According to DFT (r2SCAN), MgFeRuP2 (I-4m2) has a principal component of the electric field gradient at the magnesium site of -0.88 ×10²¹ V/m², a Mg-site field-gradient asymmetry parameter of 0.01, an absolute value of eQV_zz/h at the magnesium nucleus of 4.25 MHz, a highest ν_NQR(Mg) of 1.27 MHz, a principal component of the electric field gradient at the iron site of -0.84 ×10²¹ V/m² and a Fe-site field-gradient asymmetry parameter of 0.98.
At the r2SCAN+rVV10 level, HgNaCs2Cl5 (Cmc21) shows a principal component of the electric field gradient at the sodium site of 0.96 ×10²¹ V/m², a Na-site field-gradient asymmetry parameter of 0.86, an absolute value of eQV_zz/h at the sodium nucleus of 2.42 MHz and a highest ν_NQR(Na) of 1.35 MHz.
According to r2SCAN+U, Mn6La4O19 (I23) has a principal component of the electric field gradient at the lanthanum site of 3.84 ×10²¹ V/m², a La-site field-gradient asymmetry parameter of 0.00, an absolute value of eQV_zz/h at the lanthanum nucleus of 19.1 MHz, a highest ν_NQR(La) of 4.10 MHz, a principal component of the electric field gradient at the manganese site of 1.62 ×10²¹ V/m² and a Mn-site field-gradient asymmetry parameter of 0.51.
At the DFT (r2SCAN) level, Ba3Ir(CN)3 (P63/m) shows a principal component of the electric field gradient at the nitrogen site of -3.45 ×10²¹ V/m², a N-site field-gradient asymmetry parameter of 0.86, an absolute value of eQV_zz/h at the nitrogen nucleus of 1.70 MHz and a highest ν_NQR(N) of 1.64 MHz.
At the DFT (r2SCAN) level, La2RhSn6 (Amm2) shows a principal component of the electric field gradient at the rhodium site of -3.80 ×10²¹ V/m² and a Rh-site field-gradient asymmetry parameter of 0.08.
According to r2SCAN+rVV10, C2H4Li2N2O6S (P21/c) has a principal component of the electric field gradient at the sulfur site of 2.78 ×10²¹ V/m², a S-site field-gradient asymmetry parameter of 0.65, an absolute value of eQV_zz/h at the sulfur nucleus of 4.66 MHz and a highest ν_NQR(S) of 2.49 MHz.
At the DFT (r2SCAN) level, Co3Si (I4/mcm) shows a principal component of the electric field gradient at the silicon site of -0.76 ×10²¹ V/m² and a Si-site field-gradient asymmetry parameter of 0.32.
At the DFT (r2SCAN) level, langasite-type Zn3La3SbSi2O14 shows a principal component of the electric field gradient at the silicon site of -1.75 ×10²¹ V/m² and a Si-site field-gradient asymmetry parameter of 0.00.
According to DFT (r2SCAN), ordered K0.5Na1.5SeO3 (P-3) has a principal component of the electric field gradient at the potassium site of -3.15 ×10²¹ V/m², a K-site field-gradient asymmetry parameter of 0.00, an absolute value of eQV_zz/h at the potassium nucleus of 4.60 MHz, a highest ν_NQR(K) of 2.30 MHz, a principal component of the electric field gradient at the selenium site of -33.7 ×10²¹ V/m² and a Se-site field-gradient asymmetry parameter of 0.00.
At the DFT (r2SCAN) level, Cu5SrGe2 (Immm) shows a principal component of the electric field gradient at the strontium site of -2.86 ×10²¹ V/m², a Sr-site field-gradient asymmetry parameter of 0.56, an absolute value of eQV_zz/h at the strontium nucleus of 21.1 MHz, a highest ν_NQR(Sr) of 3.42 MHz, a principal component of the electric field gradient at the germanium site of -5.34 ×10²¹ V/m² and a Ge-site field-gradient asymmetry parameter of 0.27.
According to DFT (r2SCAN), InCdY (P63mc) has a principal component of the electric field gradient at the yttrium site of -3.89 ×10²¹ V/m², an Y-site field-gradient asymmetry parameter of 0.00, a principal component of the electric field gradient at the cadmium site of 4.76 ×10²¹ V/m², a Cd-site field-gradient asymmetry parameter of 0.00, a principal component of the electric field gradient at the indium site of 5.72 ×10²¹ V/m² and an In-site field-gradient asymmetry parameter of 0.00.
According to r2SCAN+rVV10, C11H13NO3S (P-1) has a principal component of the electric field gradient at the nitrogen site of -10.7 ×10²¹ V/m², a N-site field-gradient asymmetry parameter of 0.16, an absolute value of eQV_zz/h at the nitrogen nucleus of 5.29 MHz, a highest ν_NQR(N) of 4.17 MHz, a principal component of the electric field gradient at the sulfur site of 4.66 ×10²¹ V/m² and a S-site field-gradient asymmetry parameter of 0.20.
At the DFT (r2SCAN) level, trigonal BaSi2 (P-3m1) shows a principal component of the electric field gradient at the barium site of -2.16 ×10²¹ V/m², a Ba-site field-gradient asymmetry parameter of 0.00, an absolute value of eQV_zz/h at the barium nucleus of 12.3 MHz, a highest ν_NQR(Ba) of 6.17 MHz, a principal component of the electric field gradient at the silicon site of -2.75 ×10²¹ V/m² and a Si-site field-gradient asymmetry parameter of 0.00.
At the r2SCAN+U level, LiZn2Mn3O8 (C2/m) shows a principal component of the electric field gradient at the lithium site of 0.072 ×10²¹ V/m², a Li-site field-gradient asymmetry parameter of 0.72, an absolute value of eQV_zz/h at the lithium nucleus of 0.070 MHz, a highest ν_NQR(Li) of 0.038 MHz, a principal component of the electric field gradient at the zinc site of 1.50 ×10²¹ V/m² and a Zn-site field-gradient asymmetry parameter of 0.80.
According to r2SCAN+rVV10, CaBaAsH (P63mc) has a principal component of the electric field gradient at the barium site of -2.18 ×10²¹ V/m², a Ba-site field-gradient asymmetry parameter of 0.00, an absolute value of eQV_zz/h at the barium nucleus of 12.5 MHz, a highest ν_NQR(Ba) of 6.23 MHz, a principal component of the electric field gradient at the calcium site of 1.97 ×10²¹ V/m² and a Ca-site field-gradient asymmetry parameter of 0.00.
According to r2SCAN+U, LuYCr2O8 (F222) has a principal component of the electric field gradient at the lutetium site of 6.27 ×10²¹ V/m², a Lu-site field-gradient asymmetry parameter of 0.43, an absolute value of eQV_zz/h at the lutetium nucleus of 529 MHz, a highest ν_NQR(Lu) of 111 MHz, a principal component of the electric field gradient at the yttrium site of 3.73 ×10²¹ V/m² and an Y-site field-gradient asymmetry parameter of 0.50.
At the r2SCAN+rVV10 level, Tl5PaS5 (C2/m) shows a principal component of the electric field gradient at the protactinium site of 36.1 ×10²¹ V/m² and a Pa-site field-gradient asymmetry parameter of 0.23.
At the DFT (r2SCAN) level, ZrY4As5 (I4/m) shows a principal component of the electric field gradient at the yttrium site of 1.45 ×10²¹ V/m², an Y-site field-gradient asymmetry parameter of 0.19, a principal component of the electric field gradient at the zirconium site of 4.16 ×10²¹ V/m², a Zr-site field-gradient asymmetry parameter of 0.00, an absolute value of eQV_zz/h at the zirconium nucleus of 17.7 MHz and a highest ν_NQR(Zr) of 5.31 MHz.
At the r2SCAN+rVV10 level, HfS2 (R-3m) shows a principal component of the electric field gradient at the hafnium site of -1.32 ×10²¹ V/m², a Hf-site field-gradient asymmetry parameter of 0.00, an absolute value of eQV_zz/h at the hafnium nucleus of 107 MHz and a highest ν_NQR(Hf) of 23.0 MHz.
According to r2SCAN+U, CuBiTeO6 (P2/c) has a principal component of the electric field gradient at the copper site of -14.9 ×10²¹ V/m², a Cu-site field-gradient asymmetry parameter of 0.44, an absolute value of eQV_zz/h at the copper nucleus of 79.3 MHz and a highest ν_NQR(Cu) of 40.9 MHz.
At the DFT (r2SCAN) level, ordered CaGa0.5Al1.5 (R-3m) shows a principal component of the electric field gradient at the calcium site of -0.42 ×10²¹ V/m², a Ca-site field-gradient asymmetry parameter of 0.00, an absolute value of eQV_zz/h at the calcium nucleus of 0.413 MHz, a highest ν_NQR(Ca) of 0.088 MHz, a principal component of the electric field gradient at the gallium site of 2.65 ×10²¹ V/m² and a Ga-site field-gradient asymmetry parameter of 0.00.
At the r2SCAN+U+rVV10 level, Mn3K2I8 (C2/m) shows a principal component of the electric field gradient at the potassium site of -1.31 ×10²¹ V/m², a K-site field-gradient asymmetry parameter of 0.01, an absolute value of eQV_zz/h at the potassium nucleus of 1.91 MHz and a highest ν_NQR(K) of 0.957 MHz.
At the r2SCAN+rVV10 level, Ga2AtBr (C2/m) shows a principal component of the electric field gradient at the astatine site of -94.3 ×10²¹ V/m², an At-site field-gradient asymmetry parameter of 0.52, a principal component of the electric field gradient at the bromine site of -26.5 ×10²¹ V/m², a Br-site field-gradient asymmetry parameter of 0.08, an absolute value of eQV_zz/h at the bromine nucleus of 198 MHz and a highest ν_NQR(Br) of 98.9 MHz.
According to DFT (r2SCAN), SnIrBa (P21/c) has a principal component of the electric field gradient at the barium site of -5.99 ×10²¹ V/m², a Ba-site field-gradient asymmetry parameter of 0.83, an absolute value of eQV_zz/h at the barium nucleus of 34.2 MHz, a highest ν_NQR(Ba) of 19.0 MHz, a principal component of the electric field gradient at the tin site of 24.9 ×10²¹ V/m² and a Sn-site field-gradient asymmetry parameter of 0.80.